Computed values

CoCu (space group P6̄m2) | DFT-r2SCAN | DOS within ~0.2 eV of EF 0.526 states/eV per atom | avg. Fermi velocity vF 5.216 10⁵ m/s | spin polarization near the Fermi level -45.08 % | maximum atom-resolved spin moment 1.944 Bohr magnetons
dinickel silicide (space group Pnma), (010) surface, 3.7 Å slab | DFT-PBE | DOS within ~0.2 eV of EF 0.973 states/eV per atom
anti-NiAs-type niobium mononitride | AM05 | DOS within ~0.2 eV of EF 0.209 states/eV per atom | avg. Fermi velocity vF 4.549 10⁵ m/s
Ge₅Si₂C₃ (space group R3m), (112̄0) surface, 3.5 Å slab | DFT-r2SCAN | DOS within ~0.2 eV of EF 0.366 states/eV per atom
VTaC₂, film with its surfaces parallel to the (112̄0) planes, thickness ≈ 9 Å, indexed as {110} in the underlying cubic cell, Hf substituted for the outermost V | WC | DOS within ~0.2 eV of EF 0.474 states/eV per atom
LiAlPI (space group R3m) | DFT-r2SCAN (remark: doubtful) | DOS within ~0.2 eV of EF 0.060 states/eV per atom
La₃Pb₇ (space group Cmmm), (010) surface, 13.0 Å slab | DFT-r2SCAN (remark: doubtful) | DOS within ~0.2 eV of EF 0.484 states/eV per atom
face-centered cubic tin | DFT-PBEsol | DOS within ~0.2 eV of EF 0.530 states/eV per atom | avg. Fermi velocity vF 15.04 10⁵ m/s
W₃Ge₂Si₄ (space group C2/m), (100) surface, 17.8 Å slab | DFT-PBE | DOS within ~0.2 eV of EF 0.313 states/eV per atom
titanium disilicide, film with its surfaces parallel to the (001) planes, ~8 Å thick, outermost Ti replaced by Hf | DFT-PBEsol | DOS within ~0.2 eV of EF 0.535 states/eV per atom
metallic rhodium, film with its surfaces parallel to the (111) planes, ~11 Å thick, outermost Rh replaced by Au | SCAN | DOS within ~0.2 eV of EF 1.031 states/eV per atom
lithium nickelate (space group I4₁/amd), (001) surface, 8.3 Å slab | DFT-PBEsol | DOS within ~0.2 eV of EF 0.496 states/eV per atom
TaNbC₂ (space group P4/mmm), (110) surface, 8.9 Å slab | DFT-PBE | DOS within ~0.2 eV of EF 0.385 states/eV per atom
dicalcium cuprate (space group Immm), (001) surface, 6.0 Å slab | DFT-PBEsol (remark: doubtful) | DOS within ~0.2 eV of EF 0.108 states/eV per atom
TiWAl6 (space group C2/m) | PW91 | DOS within ~0.2 eV of EF 0.245 states/eV per atom
CuNi (space group P4/mmm) | WC | DOS within ~0.2 eV of EF 0.940 states/eV per atom | spin polarization near the Fermi level -58.08 % | maximum atom-resolved spin moment 0.577 Bohr magnetons